In2O3 (amorphous), one H2 molecule
functional: PBE0-D3(BJ) on r2SCAN+rVV10 geometries
remark: not checked against measurements; a learned potential made the glass; for the intact gas, which may also react with the glass
energy of solution at the energetically preferred site (w.r.t. the free gas, negative means bound, median of 5 model cells): 0.29 eV

additional nickel atom in the amorphous As2Se3 matrix, charge -1, Fermi level at mid-gap, mean over cells' lowest sites
functional: r2SCAN+rVV10 on r2SCAN geometries
remark: not checked against measurements; a learned potential made the glass; the guest binds to a flaw of the glass in some cells
insertion energy relative to bulk Ni: -0.12 eV
solution energy referenced to the isolated Ni atom: -4.96 eV

4H-silicon carbide, sulfur substitutional on carbon complexed with antisite silicon on the carbon sublattice (SC–SiC), 4H polytype, charge +2, on the C site with 4 Si at 1.89 Å, atom: C with 4 Si at 1.84 to 1.90 Å, 3.1 Å from the defect
functional: HSE06 ΔSCF on r2SCAN geometries
remark: such values missed their lab check
C 1s BE shift referenced to the same crystallographic site in the pristine host: 0.95 eV
C 1s binding energy minus its site-averaged value in the defect-free lattice: 0.93 eV

Ru(EtCp) adsorbed on Ru(10-15) precovered with 11.8 O per nm², 1.35 nm² cell
functional: rev-vdW-DF2
remark: this method missed its lab check on clean surfaces; the search may have missed a lower arrangement of the layer
E_f [reference phases: Ru(s), CH4(g), H2(g)]: 5.92 eV

amorphous In-Ga-Zn oxide (In:Ga:Zn = 1:2:1), O atom (bonded to 1 In, 1 Ga and 1 Zn; 3.44 Å from the defect) at an O vacancy with one H 3.5 Å away (charge -1; as H on metal; the missing O was bonded to 1 In and 2 Ga; the metals nearest to the vacant site are In at 1.5 Å, Ga at 1.7 Å, In at 2.6 Å, Ga at 2.9 Å and Ga at 3.2 Å)
functional: r2SCAN
remark: such values missed their lab check; a learned potential made the glass; metals trap two of the electrons, and in HSE06 such forms are almost never as stable as charge +1
¹⁷O quadrupole coupling constant (C_Q): 4.91 MHz
electric-field-gradient (EFG) asymmetry η: 0.75

cubic boron arsenide in F-43m, No. 216, scandium substitutional on boron (ScB), net spin 1 μB at charge +1 and 0 μB at charge 0
functional: DD-r2SCAN
remark: it has rearranged away from the named sites; from an extrapolated curve; such values missed their lab check
Franck–Condon relaxation energy in charge state +1 after a vertical transition from charge state 0: 0.40 eV
S (q = +1, from the q = 0 geometry): 24

gaseous Al(iPr)3, name: triisopropylaluminium
functional: G0W0@ωB97X-D3(BJ)//ωB97X-D3(BJ)
remark: not checked against measurements
binding energy of occupied level 2, counted from the highest, with levels of like energy grouped: 11.3 eV
binding energy of occupied level 3, counted from the highest, with levels of like energy grouped: 11.9 eV
binding energy of occupied level 4, counted from the highest, with levels of like energy grouped: 13.5 eV
binding energy of occupied level 5, counted from the highest, with levels of like energy grouped: 13.9 eV
binding energy of occupied level 6, counted from the highest, with levels of like energy grouped: 14.7 eV
binding energy of occupied level 7, counted from the highest, with levels of like energy grouped: 15.3 eV

clean Ir(111) surface, band of the rock of CH3 bonded to Si (the 3rd highest in wavenumber of 3 such; one mode per cell) at the reacting site before the step Cl* + SiMe3* → SiMe3Cl (earlier: SiMe3Cl dissociates at its bond to Cl), 1.0 nm² cell
functional: r2SCAN+rVV10
remark: not checked against measurements
surface-normal component of the infrared intensity per cell: 0.0 km/mol

Pd diffusion along the coincidence-site-lattice interface between Rh(111) and O-terminated α-quartz SiO2(0001), matched at 13:4 surface cells, rotated by 13.9°, SiO2 strained by -1.5% and -1.5%
functional: r2SCAN
remark: this method missed its lab check; an idealized interface
migration energy of the Pd–vacancy pair on Rh sites along [-101]: 2.20 eV
migration energy of the Pd–vacancy pair on Rh sites along [1-21]: 2.20 eV
diffusion barrier of the Pd interstitial or interstitialcy along [-101]: 1.84 eV
diffusion barrier of the Pd interstitial or interstitialcy along [1-21]: 1.84 eV

GaN (hexagonal, P63mc) with 6.25% Y occupancy on the Ga site (2.7×10²¹ cm⁻³), periodic array of neutral dopants, at the undoped r2SCAN lattice, no spin-orbit coupling
functional: TASK on r2SCAN geometries
remark: not checked against measurements
mean position above Ev of the Y d level in the conduction band: 6.57 eV
conduction-band Y d-level bottom (VBM set to zero): 5.59 eV
E_max(Y d level in CB) − Ev: 7.70 eV
occupancy of the Y d level in the conduction band: 0.0 %
Y character of the Y d level in the conduction band: 36 %

amorphous gallium zinc oxide with an atomic Ga:Zn ratio of 5:1, O atom (bonded to 3 Ga; 3.20 Å from the defect) at an O vacancy (charge +2; the missing O was bonded to 3 Ga; nearest metals Ga at 1.6 Å, Ga at 2.2 Å, Ga at 2.6 Å, Ga at 3.3 Å and Ga at 3.4 Å)
functional: r2SCAN
remark: such values missed their lab check; a learned potential made the glass; includes a lasting rearrangement of the glass
¹⁷O quadrupole coupling constant (C_Q): 4.44 MHz
electric-field-gradient (EFG) asymmetry η: 0.44

diamond cubic silicon, boron on a lattice site complexed with iron in an interstitial position (B_Si–Fe_i), charge +1, Cs but nearly C3v symmetry, atom: the defect's B, with 4 Si and 1 Fe as neighbours
functional: r2SCAN
highest single-atom vibrational wavenumber with all other atoms frozen: 581 cm⁻¹
Einstein-oscillator wavenumber ν̃_E for one atom vibrating along its second-stiffest axis in an otherwise rigid lattice: 493 cm⁻¹
single-atom vibrational frequency in the softest direction with all other atoms frozen: 464 cm⁻¹